DFT results

With harmonic transition-state theory on rev-vdW-DF2, we obtain for the reaction CCHCCH2O* → CCHCCHO* + H* on Ru(10-11) (remark: this method missed its lab check on barriers) a 200 °C forward rate constant, log10(k/s⁻¹) of 10.3, a 300 °C forward rate constant, log10(k/s⁻¹) of 10.9, a 400 °C forward rate constant, log10(k/s⁻¹) of 11.3 and a 300 °C reverse rate constant per site at unit coverages, log10(k/s⁻¹) of 5.2.